- reaction Ru(cymene)(chd)* → Ru(cyclo[CH2CHCHCHCHCH])(cymene)* + H* on Ru(10-15), chd: 1,3-cyclohexadiene, cymene: p-cymene: RPBE//rev-vdW-DF2 reaction barrier measured from the adsorbed reactant 0.20 eV, transition-state energy relative to the gas-phase reactant -1.85 eV
- bond scission of adsorbed CH₂CH that gives CH₂C* and H* on molybdenum (321): RPBE//rev-vdW-DF2 reaction barrier measured from the adsorbed reactant 0.40 eV